Computed values

rev-vdW-DF2 predicts that the reaction RhH(CO)4* → RhH(CO)3* + CO* on Rh(111) (remark: the barrier may be far too high, as the path may not begin at the reactant's lowest pose; it probably has a faster way to split) has a Rh-C distance in the transition state (breaking bond) of 2.48 Å, a magnitude of the transition state's imaginary frequency (rigid slab) of 77 cm-1, a net Bader charge on the adsorbate in the transition state of -0.56 e and a zero-point correction to the forward barrier of 0.06 eV.